Calculated properties

The reaction H2O(g) → OH* + H* (dissociative adsorption; OH goes to the Al adatom and H to the N rest atom) at an adatom and the nearest rest atom (bare Al and bare N) on AlN(0001̄)-(2×2)-Al_ad, clean surface (1.00 nm² slab cell) was studied in r2SCAN+rVV10, where its O-Al internuclear distance across the new bond in the optimized product structure equals 1.70 angstrom and its H-N internuclear distance across the new bond in the optimized product structure equals 1.02 angstrom.